First-principles data

tetragonal tin cadmium selenide SnCd3Se4 (I4/mmm) (-2% biaxial strain in the (001) plane) was studied in r²SCAN, where its lattice parameter a equals 5.667 Å, its lattice parameter c equals 11.64 Å, its crystal density equals 6.860 g/cc, its mean NN distance equals 2.834 Å, its minimum distance from Cd to its nearest neighbors equals 2.833 Å and its maximum distance from Cd to its first-shell neighbors equals 2.909 Å.

Within HSE06, hexagonal La2S2HF (P-6m2) is found to have a lattice parameter a of 4.114 Å, a lattice parameter c of 7.685 Å, a crystal density of 5.336 g/cc and a mean NN distance of 2.593 Å.